Q: What does r2SCAN+U give for MnVF4 in No. 14 (300 K)?
A: The ω at 50% κ_ph accumulation is 76 cm-1 and the ω at 90% κ_ph accumulation is 186 cm-1.

Task: estimate the r2SCAN+rVV10 result for CdZnTeSe in I212121 (at 300 K).
Answer: ω at 50% κ_ph accumulation 28 cm-1 and ω at 90% κ_ph accumulation 79 cm-1

Q: What does r2SCAN+U give for Cd2FeGeO4 in P1 (at 300 K)?
A: The ω at 50% κ_ph accumulation is 39 cm-1 and the ω at 90% κ_ph accumulation is 166 cm-1.

Q: What does DFT (r2SCAN) give for HfTiO4 in P21212 (at 600 K)?
A: The ω at 50% κ_ph accumulation is 63 cm-1 and the ω at 90% κ_ph accumulation is 283 cm-1.

Q: What does DFT (r2SCAN) give for Ba2Mg3H10 in No. 12 (300 K)?
A: The ω at 50% κ_ph accumulation is 46 cm-1 and the ω at 90% κ_ph accumulation is 215 cm-1.

Q: What does DFT (r2SCAN) give for witherite (BaCO3) in Pnma (at 300 K)?
A: The ω at 50% κ_ph accumulation is 52 cm-1 and the ω at 90% κ_ph accumulation is 117 cm-1.

Q: What does r2SCAN+U give for Mn3O4 in I41/amd (at 600 K)?
A: The ω at 50% κ_ph accumulation is 81 cm-1 and the ω at 90% κ_ph accumulation is 302 cm-1.

Task: estimate the DFT (r2SCAN) result for Ba2AlTaO6 in No. 166 (600 K).
Answer: ω at 50% κ_ph accumulation 58 cm-1 and ω at 90% κ_ph accumulation 263 cm-1

Task: estimate the r2SCAN+U result for Cr(PO4)F in No. 15 (600 K).
Answer: ω at 50% κ_ph accumulation 96 cm-1 and ω at 90% κ_ph accumulation 342 cm-1

Task: estimate the DFT (r2SCAN) result for Al2(SeO3)3 in No. 176 (600 K).
Answer: ω at 50% κ_ph accumulation 56 cm-1 and ω at 90% κ_ph accumulation 132 cm-1

Q: What does DFT (r2SCAN) give for MgZrPt2Bi2 in No. 122 (300 K)?
A: The ω at 50% κ_ph accumulation is 39 cm-1 and the ω at 90% κ_ph accumulation is 73 cm-1.

Task: estimate the r2SCAN+U result for CuMn2CrO6 in No. 1 (600 K).
Answer: ω at 50% κ_ph accumulation 87 cm-1 and ω at 90% κ_ph accumulation 230 cm-1